Simulation summary

Q: What does r2SCAN+rVV10, against HSE06's band edges give for interstitial hydrogen (H_i) in lead bromide iodide (space group Pnma, no. 62)?
A: The deepest defect transition level, from the nearer of the VBM and CBM is 1.26 eV, the defect donor level below the conduction band edge is 1.26 eV and the interstitial hydrogen acceptor energy E_A − E_V is 1.99 eV.

Task: estimate the r2SCAN+rVV10, against HSE06's band edges result for substitutional antimony on the tellurium site (SbTe) in Te2O3F2 (space group P-1, no. 2).
Answer: deepest defect transition level, from the nearer of the VBM and CBM 1.63 eV, defect donor level below the conduction band edge 3.03 eV and defect acceptor level above the valence band edge 1.63 eV

Task: estimate the r2SCAN+rVV10, against HSE06's band edges result for interstitial hydrogen (H_i) in vacancy-ordered double perovskite Rb2ZrI6.
Answer: deepest defect transition level, from the nearer of the VBM and CBM 0.99 eV, defect donor level below the conduction band edge 0.99 eV and defect acceptor level above the valence band edge 1.55 eV

Q: What does r2SCAN+rVV10, against HSE06's band edges give for substitutional phosphorus on the sulfur site (PS) in Er2TeS2 (space group Immm, no. 71) (remark: 4f levels left out)?
A: The deepest defect transition level, from the nearer of the VBM and CBM is 0.67 eV and the acceptor ionization energy of the dopant is 0.67 eV.